Simulation summary

SI$_{2}$ in P4$_{2}$/mnm (in the SeI$_{2}$ lattice) was studied in r2SCAN+D3(BJ), where its stiffness matrix element C13 equals 0.03 GPa, its stiffness matrix element C33 equals 51.31 GPa, its stiffness matrix element C44 equals 0.97 GPa and its ν$_{VRH}$ equals 0.275.

Within rev-vdW-DF2, AlB$_{2}$P$_{3}$ in Cmcm (pressure: 2 GPa) is found to have a volume per atom of 16.8 Å³ per atom.